r²SCAN+rVV10 gives a free-standing (0001) film of 6 cation layers cut from wurtzite (P63mc) GaN (2×2 cell, with 3 × (NH2⁻ added on the positive face and H⁺ added on the negative face) per 35 Å² cell) (remark: not checked against measurements) a surface stress f along the 6.37 Å cell axis (f > 0 for tension) of 0.05 N/m, an in-plane surface stress normal to the 6.37 Å lattice vector (positive = tensile) of 0.82 N/m and a shear surface stress along the 6.37 Å cell edge (absolute value) of 0.67 N/m.